{"formula": "bare Ru(0001) versus amorphous SiO2 with 4.1 OH per nm²", "case": "initial uptake of (tert-butylimido)tris(dimethylamido)tantalum with no inhibitor, precursor at 10 Pa", "xc": "transition-state theory on rev-vdW-DF2//r²SCAN+rVV10 (no better than guessing on published processes)", "remark": "this method missed its lab check on sticking probabilities; first steps on ideal surfaces, not a film's selectivity; one patch of a glass that a learned potential made; the slab has a lower form; this approach missed its lab check on selectivity; uptake on Ru(0001) may be too high", "log10 uptake rate on Ru(0001) minus log10 uptake rate on SiO2 at 150 °C": 0.0, "log10 uptake rate on Ru(0001) minus log10 uptake rate on SiO2 at 250 °C": 0.0, "log10 uptake rate on Ru(0001) minus log10 uptake rate on SiO2 at 350 °C": 0.1}